First-principles data

Within at 0 K, r2SCAN+rVV10, KVMoO6 in R3m, no. 160 is found to have a maximum clamped Pockels coefficient r^S of 26.65 pm/V, a largest product of refractive index cubed and clamped Pockels coefficient of 298.3 pm/V and a clamped (n³r/ε)_max with ε along the field of 23.14 pm/V.
Pd2Cu5Be5 in P-3m1 was studied in r²SCAN, where its volume per atom equals 11 Å³ per atom.
Mg8AlO in P-3m1 was studied in r²SCAN, where its incompressibility equals 51 GPa.
GaP3N6 in I-42d was studied in r²SCAN, where its net magnetization equals 0.0 μB/atom.
Within a learned potential, at 300 K with vibrations, on a structure that the potential relaxed and DFT didn't, Pm3Pd20As6 in Fm-3m is found to have a mean atomic volume at room temperature from a machine-learned force field with lattice vibrations of 16.65 Å³ per atom.
A (001) slab of HfV4O12 in Pbcn, no. 60 was studied in r²SCAN, where its ionization potential equals 8.8 eV.
Li2Ti3Pd2AuTlAl2 in Imm2 was studied in B3LYP, where its ΔE_f equals -0.6 eV per atom.
A (221) slab of AgIn3 in Pm-3m, no. 221 was studied in GGA-PBEsol, where its surface energy equals 0.5 J m-2.
MgHf3N4 in Pm-3m, no. 221 was studied in r²SCAN, where its density ρ equals 11.37 g/cm3, its energy above the convex hull of competing phases equals -15 meV per atom and its DOS at the Fermi level equals 0.14 per eV per atom.
Within r²SCAN, orthorhombic magnesium germanium nitride in Pna2_1, no. 33 is found to have a shear modulus of elasticity of 92 GPa and an E of 232 GPa.
Zn2SbAs in P2_12_12_1, no. 19 (temperature: 600, bands: hse06, carriers: electrons, doping: 19) was studied in AMSET without the carriers' screening of phonons (r2SCAN's bands fitted to HSE06's, with spin-orbit coupling), where its electron mobility at 600 K (AMSET) equals 187 cm2/V·s, its AMSET electron mobility along the second-best axis at 600 K equals 202 cm2/V·s, its Fröhlich scattering fraction for electrons in the impurity-free crystal at 600 K equals 89 %, its inverse electron lifetime due to polar phonons in the impurity-free crystal at 600 K equals 31.0 per ps, its electron drift mobility μ computed using AMSET at a carrier density of 10¹⁹ cm⁻³ and 600 K equals 154 cm2/V·s and its electrical conductivity at an electron concentration of 10¹⁹ cm⁻³ and 600 K (AMSET) equals 247 S/cm.
LiBiSiS4 in P4/nnc, no. 126 was studied in r²SCAN, where its net magnetization equals 0.0 μB/atom.
Within r²SCAN, ScTi4C4O in I4/m, no. 87 is found to have a calculated band gap E_g of 0.0 eV.
TaNbN2 in P-6m2 was studied in r²SCAN, where its incompressibility equals 347 GPa.
divanadium pentoxide (V2O5) in Cc, no. 9 was studied in r2SCAN+D4, where its orientation-averaged dn/dp equals 41.85 10⁻³ per GPa, its stress-optical constant C_max equals 22.4 per TPa, its highest AO figure of merit for longitudinal acoustic waves equals 63.05 10⁻¹⁵ s³/kg and its max. Brillouin FOM (n⁷p²/ρv) equals 1676.6 10⁻⁹ m² s/kg.
CsPr2LuRe2O12 in R-3, no. 148 was studied in r2SCAN0 (remark: 4f levels left out), where its calculated direct band gap equals 5.31 eV.
Within r²SCAN, TaNi2Te2 in P-3m1, no. 164 (remark: the magnetic order is undecided) is found to have a net magnetization of 0.0 μB/atom.
Rb6O in C2/m, no. 12 was studied in optB86b-vdW, where its volume per atom equals 60 Å³ per atom.
Within r2SCAN+rVV10, Y2AgInTe4 in R3m, no. 160 is found to have a density ρ of 5.84 g/cm3, an energy above the convex hull of competing phases of 69 meV per atom and a cohesive energy of the solid of 4.16 eV per atom.
Within r2SCAN+U, Nd2Mn2O7 in Fd-3m, no. 227 is found to have a shear modulus of elasticity of 105 GPa and an E of 265 GPa.
Within r2SCAN+rVV10, Be3PtTe4 in P4_2/mmc, no. 131 (temperature: 300) is found to have a lattice thermal conductivity along [001] at room temperature obtained by solving the BTE with r2SCAN force constants of 7.93 W/m-K.
Zn4Si8O17(BO3)2 in C2, no. 5 was studied in r²SCAN, where its density ρ equals 2.74 g/cm3 and its cohesive energy of the solid equals 5.91 eV per atom.
Within r²SCAN, layered LiRhO2 is found to have a net magnetization of 0.0 μB/atom.
YCoGe in P4/nmm, no. 129 (double counting: fixed, bands: r2scan, kelvin: 600) was studied in r2SCAN+DMFT at 600 K with a fixed double counting, paramagnetic, with an assumed rate for phonons (remark: with mostly assumed scattering), where its electrical resistivity at 600 K from dynamical mean-field theory equals 107 micro-ohm cm.